DFT results

Crystal  Symmetry  System  Theory  Result
orthorhombic Ge₄NbTi(110)  F222  film thickness 6.5 Å  r2SCAN  density of states within about 0.2 eV of the Fermi level 0.447 states/eV per atom
orthorhombic NiO₂Sr  Cmcm  -  PBEsol  density of states within about 0.2 eV of the Fermi level 0.424 states/eV per atom; spin polarisation near the Fermi level -38.20 %; largest spin moment on one atom 0.322 μB
monoclinic Se₆TiZr₂  C2/m  -  rev-vdW-DF2  density of states within about 0.2 eV of the Fermi level 0.175 states/eV per atom
Pd2InAs  Pmn21  -  WC  density of states within about 0.2 eV of the Fermi level 0.276 states/eV per atom
Re3N  P-6m2  (11-20) surface, 4.2 Å film  rev-vdW-DF2  density of states within about 0.2 eV of the Fermi level 1.073 states/eV per atom
orthorhombic CoGeNiSi(010)  Pmc2₁  film thickness 11.6 Å  PBEsol  density of states within about 0.2 eV of the Fermi level 0.359 states/eV per atom
AuGa  Pnma  -  RPBE  density of states within about 0.2 eV of the Fermi level 0.257 states/eV per atom
cubic AgAlLi₂(110)  F4̄3m  film thickness 11.0 Å  rSCAN  density of states within about 0.2 eV of the Fermi level 0.363 states/eV per atom